Computed values

Q: What does DFT-HSE06 give for VAuGa (C2/m, no. 12)?
A: The calculated E_g is 0.00 eV.

Q: What does DFT-HSE06 give for Rb3MnCl6 (P21/c, no. 14)?
A: The calculated E_g is 1.74 eV.

Q: What does DFT-HSE06 give for Mn2Fe4Ge2C (Fmmm, no. 69)?
A: The calculated E_g is 0.00 eV.

Task: estimate the DFT-HSE06 result for SrBiCoRuO6 (Pc, no. 7).
Answer: calculated E_g 1.89 eV

Task: estimate the r2SCAN+U result for Rb4U3NpO12 (Im-3m, no. 229).
Answer: calculated E_g 1.82 eV

Task: estimate the DFT-r2SCAN result for Ca3IrGa2 (Pnma, no. 62).
Answer: calculated E_g 0.00 eV

Q: What does DFT-r2SCAN give for Na2PdRh2Se6 (C2/m, no. 12)?
A: The calculated E_g is 0.59 eV.

Q: What does DFT-HSE06 give for InTa3S6 (P63/mcm, no. 193)?
A: The calculated E_g is 0.00 eV.

Q: What does DFT-HSE06 give for Sr2InGaSe5 (Cmc21, no. 36)?
A: The calculated E_g is 2.02 eV.

Task: estimate the DFT-HSE06 result for Co2OF3 (Imma, no. 74).
Answer: calculated E_g 2.36 eV

Task: estimate the DFT-HSE06 result for In3SbTe6 (P21/m).
Answer: calculated E_g 0.37 eV

Q: What does DFT-HSE06 give for Na2PtIr2S6 (C2/m)?
A: The calculated E_g is 1.86 eV.

Task: estimate the DFT-HSE06 result for Ag3TcBr2Cl6 (C2/m).
Answer: calculated E_g 0.00 eV

Task: estimate the DFT-HSE06 result for BaPdO2 (Cmcm, no. 63).
Answer: calculated E_g 2.41 eV

Q: What does DFT-r2SCAN give for Fe4PdPt (F-43m, no. 216)?
A: The calculated E_g is 0.00 eV.

Q: What does DFT-HSE06 give for C3S8 (P-1)?
A: The calculated E_g is 2.18 eV.